First-principles data

PBEsol gives Co$_{5}$Ru (space group Amm2, No. 38) (+3% (100) biaxial strain, out-of-plane dimension fixed) a net magnetization of 1.20 μB per atom. RPBE predicts that C$_{2}$Fe$_{3}$Ga$_{2}$Nb$_{3}$ (space group P$\bar{4}$m2, No. 115) (at the lattice parameters of Cr$_{3}$Fe$_{3}$Ga$_{2}$C$_{2}$) has a net magnetization of 0.34 μB per atom.